1. tetragonal zircon BiVO4: r²SCANh calculated minimum vertical gap between the valence and conduction bands 3.60 eV, crystal density 6.31 g/cm^3, formation energy with respect to competing phases -61 meV atom⁻¹; vs experimental value: density 6.25 g/cm³ (dreyerite, X-ray)